First-principles data

Within HSE06, O-site N in amorphous In-Zn mixed oxide ([In]:[Zn] = 1:3) (mean over sites, Fermi level at the conduction band minimum, against ½N2 and ½O2) (remark: a learned potential made the glass; not checked against measurements, and a related check on crystals missed) is found to have a defect formation energy E^f[X^q] for q = +1 of 5.24 eV and a defect formation energy E^f[X^q] for q = -1 of 3.98 eV.

cyclo-C(CH2CH3)CH2CH2CH2CH2CH2_ads at the Mo(321) surface was studied in RPBE//rev-vdW-DF2 (remark: the same calculation in rev-vdW-DF2 missed its lab check), where its formation energy w.r.t. CH4(g) + H2(g) equals 7.05 eV.

Within DD-PBE0, an interstitial N2 molecule in amorphous In-Ga-Zn oxide (In:Ga:Zn = 3:1:2) (at a site beside a void where it rests at charge 0 as an N2 molecule, with N bonded to Zn at 2.18 Å, and N bonded to Zn at 2.28 Å, Fermi level at the conduction band minimum, against N2 gas) (remark: a learned potential made the glass; not checked against measurements; without dispersion; one site in one model) is found to have a defect formation energy E^f[X^q] for q = 0 of 1.46 eV.

F interstitial in an amorphous In-Ga mixed oxide (In:Ga = 1:2 by moles of metal) (at a site where it rests at charge -1 as a fluoride ion, with F bonded to Ga at 1.92 Å, In at 2.14 Å, Fermi level at the conduction band minimum, against ½F2) was studied in HISS (remark: a learned potential made the glass; not checked against measurements; one site in one model), where its defect formation energy E^f[X^q] for q = -1 equals -4.06 eV.

an O vacancy holding one H in amorphous In-Ga-Zn oxide (In:Ga:Zn = 1:1:4) (mean over sites, Fermi level at the conduction band minimum, against ½O2 and ½H2) was studied in HISS (remark: a learned potential made the glass; not checked against measurements; some of its traps are shallow in r2SCAN, and may ionise in a larger cell), where its defect formation energy E^f[X^q] for q = -1 equals 4.64 eV.

Within r2SCAN+rVV10//rev-vdW-DF2, AlH(N(CH3)3) adsorbed on Al-terminated Al3Ti(110) (remark: the same calculation in rev-vdW-DF2 missed its lab check) is found to have a formation energy referenced to solid Al and gas-phase CH4, NH3 and H2 of 1.64 eV.

the CNH adsorbate on the Al/Sc-terminated Al3Sc(111) facet was studied in optB88-vdW//rev-vdW-DF2 (remark: the same calculation in rev-vdW-DF2 missed its lab check), where its formation energy w.r.t. CH4(g) + NH3(g) + H2(g) equals 1.77 eV.

Within r2SCAN+rVV10//rev-vdW-DF2, adsorbed H atom on CO-precovered Rh(111), CO precoverage 9.9 × 10¹⁴ cm⁻² (1.01 nm² cell) (remark: the same calculation in rev-vdW-DF2 missed its lab check on clean surfaces; the slab's lower magnetic state isn't used) is found to have a formation energy referenced to gas-phase H2 of -0.44 eV and a ΔE_ads relative to the clean surface (positive = weaker adsorption) of 0.20 eV.